First-principles data

| crystal | symmetry | case | method | remark | defect formation energy of the +1 charge state for EF at the valence band edge [eV] | defect formation energy of the -1 charge state for EF at the valence band edge [eV] |
|---|---|---|---|---|---|---|
| Cu2HgSiTe3Se | Cm | F on Te's site, site 2a at 0.64 0 0.21, in the growth that favours it most | r²SCAN+rVV10 with HSE06 band edges | further charges may be stable | 1.15 | 2.04 |